DFT results

Sc3Ir2Zn [No. 123], (1 1 0) surface plane, 6.7 Å thick layer; r²SCAN+SOC (remark: doubtful: it includes the strain energy of another functional's geometry); surface energy per unit area 1.69 J m⁻²